{"formula": "α-quartz SiO2", "sg": "P3221", "case": "Sn on Si's site next to interstitial H, charge -1", "xc": "r2SCAN", "Bader charge of one O atom 1.4 Å from the defect center [e]": -1.50, "Bader charge of one O atom 1.9 Å from the defect center [e]": -1.49, "Bader charge of one O atom 2.0 Å from the defect center [e]": -1.48, "Bader charge of one O atom 2.1 Å from the defect center [e]": -1.52, "Bader charge of one Si atom 2.8 Å from the defect center [e]": 3.22, "average net Bader charge of 2 silicon atoms at a distance of 3.2 Å from the defect centre [e]": 3.21}
{"formula": "corundum (alumina)", "case": "pair made of a hydrogen interstitial defect and a silicon atom occupying an aluminum lattice site, charge 0, atom: O with 1 Si at 1.75 Å and 3 Al at 1.91 to 2.05 Å, 1.8 Å from the defect", "xc": "r2SCAN", "O Bader charge q (ground state) [e]": -1.67, "defect-induced change in the Bader charge on oxygen [e]": 0.00}
{"formula": "hydroxylated monoclinic HfO₂ (1̄11) facet with 2.3 terminal OH and 2.3 μ-OH groups per nm²", "case": "surface O atom (bonded to 3 Hf, and to Zr of the adsorbate; 1.3 Å below the adsorbate-free surface's top heavy atom) beside the adsorbed product of the step O-H* + Zr(NMe2)4 → O-Zr(NMe2)3* + HNMe2, adsorbed at a surface density of 0.76 × 10¹⁴ per cm²", "xc": "r2SCAN on r2SCAN+rVV10 geometries", "remark": "the product may have lower forms", "ground-state q_Bader(O) [e]": -1.37, "net Bader charge of the core-ionized oxygen atom, core-hole charge included [e]": -0.84}